Calculated properties

The reaction Si-N + H2S → Si-SH + H-N of one molecule with one Si-N bond in amorphous SiN:H containing 20 at.% hydrogen (modeled as Si44N62H26) (at one 1.79 Å bond picked for a low transition state, for a low product and as typical, with the attacked Si bonded to 1 H and 3 N, and the leaving N to 1 H and 2 Si at angles of 109° and 136° to the bond) was studied in r²SCAN+rVV10 (remark: barely checked against measurements; the glass is a bond-switching model; probably about 0.2 eV too low, to judge by coupled cluster on molecules; includes a lasting rearrangement of the glass), where its transition-state energy (relative to the free gas and the empty glass) equals 0.15 eV.